Calculated properties

Formula	System	Functional	Remark	Result
Ni_5 on clean tetragonal W2N(001) (β-Mo2N structure)	most stable horizontal arrangement	DFT-PBEsol	the surface is metastable, as it has a lower form	shortest Ni-Ni distance within the cluster 2.55 Å; shortest distance to a surface N atom 1.83 Å; net Bader charge on the cluster -1.43 e; net Hirshfeld spin moment on the cluster 0.0 μB; adhesion energy against the free cluster frozen in this shape (positive if bound) 20.09 eV
adsorbed nickel cluster of 2 atoms on the clean W-terminated WC(0001) surface	most stable horizontal arrangement	r²SCAN+rVV10	-	shortest Ni-Ni distance within the cluster 2.72 Å; shortest distance to a surface W atom 2.40 Å; net Bader charge on the cluster -0.77 e; net Hirshfeld spin moment on the cluster 0.0 μB; adhesion energy against the free cluster frozen in this shape (positive if bound) 7.78 eV
Ni4 cluster adsorbed on monolayer MoSe2	lowest in energy among the heaped or upright isomers	r²SCAN+rVV10	-	shortest Ni-Ni distance within the cluster 2.33 Å; shortest distance to a surface Se atom 2.22 Å; net Bader charge on the cluster 0.58 e; net Hirshfeld spin moment on the cluster 0.5 μB; adhesion energy against the free cluster frozen in this shape (positive if bound) 5.72 eV
Ni_6 cluster adsorbed on Rh(111)	lowest in energy among the heaped or upright isomers	DFT-PBEsol	the program warned about an electronic state	shortest Ni-Ni distance within the cluster 2.21 Å; shortest distance to a surface Rh atom 2.41 Å; net Bader charge on the cluster 0.53 e; net Hirshfeld spin moment on the cluster 4.5 μB; adhesion energy against the free cluster frozen in this shape (positive if bound) 11.97 eV